TiMnFe2Ir2Al2 in P-4m2, P-4m2 order with 67% unlike pairs by r2SCAN (remark: doubtful: it includes the strain energy of another functional's geometry) => total energy with respect to the P4̄m2 configuration with 100% unlike-atom pairs 5.004 meV/atom
ordered Hf₀.₅Ti₀.₅NiCuIn in P4̄m2, tetragonal, P-4m2 order with 67% unlike pairs by MACE-MPA-0 (machine-learned potential) => total energy with respect to the P4̄m2 configuration with 100% unlike-atom pairs 152.7 meV/atom
ordered Zr₀.₅Ti₀.₅FeIrGa in P4̄m2, tetragonal, P-4m2 order with 67% unlike pairs by PET-OMat-S (machine-learned potential) => total energy with respect to the P4̄m2 configuration with 100% unlike-atom pairs 43.08 meV/atom
Mn₂IrCo₂CuAl₂ in P4̄m2, tetragonal, P-4m2 order with 67% unlike pairs by SevenNet-0 (machine-learned potential) => total energy with respect to the P4̄m2 configuration with 100% unlike-atom pairs -22.30 meV/atom
Mg2HfZrRh2Ga2 in P-4m2, P-4m2 order with 33% unlike pairs by PET-MAD-S 1.6 (machine-learned potential) => total energy with respect to the P4̄m2 configuration with 100% unlike-atom pairs 12.34 meV/atom
Mn₂IrRh₂PtAl₂ in I4̄, tetragonal by HSEsol (remark: doubtful: it includes the strain energy of another functional's geometry) => total energy with respect to the P4̄m2 configuration with 100% unlike-atom pairs 12.50 meV/atom
Ti₂Ru₂CoCuAl₂ in I4̄, tetragonal by AM05 (remark: doubtful: it includes the strain energy of another functional's geometry) => total energy with respect to the P4̄m2 configuration with 100% unlike-atom pairs -14.78 meV/atom
Ti₂FeIr₂CuGa₂ in P4̄m2, tetragonal, P-4m2 order with 67% unlike pairs by r2SCAN (remark: doubtful: it includes the strain energy of another functional's geometry) => total energy with respect to the P4̄m2 configuration with 100% unlike-atom pairs 20.42 meV/atom
ordered Zr₀.₅Ti₀.₅PdSi in I4̄, tetragonal by LDA (remark: doubtful: it includes the strain energy of another functional's geometry) => total energy with respect to the P4̄m2 configuration with 100% unlike-atom pairs 469.7 meV/atom